First-principles data

[PBE] Al2NiRu, (110) thin film, about 10 Å thick, with Cu for the outermost Al: work function = 4.90 eV
[SevenNet-l3i5+D3(BJ) (machine-learned potential)] trigonal Cd3S2Se (P3m1, no. 156), gallium on the cadmium site (site 5 of 6), 1 in 18: substitution energy = -0.25 eV
[PBE] EuS (Fm-3m), (001) surface, 8.6 Å film: calculated band gap = 0.00 eV; vs expt.: bulk EuS (NaCl structure, Fm-3m): optical gap 1.64 eV (300 K, absorption edge, optical absorption)
[PBEsol] LiMg2Ga (Fm-3m), (110) surface, 6.9 Å film (remark: doubtful: it includes the strain energy of another functional's geometry): surface energy = 0.77 J/m2
[r2SCAN] GaInSe2, neutral antisite indium on the gallium sublattice in a sheet, 48-atom cell: height between the outermost atoms = 3.394 Å, mean outward shift of the defect site's first shell of neighbours = 0.161 Å, largest shift of a host atom = 0.210 Å
[RPBE] HfNb3N4 (Pm-3m): volume = 11.4 Å³/atom
[r2SCAN] Ni2PtPd3Si3 (Amm2): calculated band gap = 0.00 eV
[r2SCAN] KSnAs (P63mc), (10-10) surface, 14.2 Å film: surface energy = 0.65 J/m2
[r2SCAN] hexagonal diamond Sn: lattice constant a = 4.628 Å, lattice constant c = 7.621 Å, density = 5.577 g/cm³, mean distance to the nearest neighbour = 2.839 Å, shortest distance between two atoms other than H = 2.839 Å; vs expt.: Sn (white tin, I41/amd): density 7.3 g/cm³ (293 K)
[r2SCAN] orthorhombic PdSn (010) surface (Pnma, no. 62), 7.9 Å film: density of states within about 0.2 eV of the Fermi level = 0.390 states/eV per atom
[PBE0] rhombohedral F4KY (11-20) surface (R-3m, no. 166), 4.0 Å film: ionization energy = 9.79 eV
[rev-vdW-DF2] monoclinic S3Se5Sn4 (Pm, no. 6), two-dimensional structure, 2 layers (remark: doubtful): ionization energy = 6.13 eV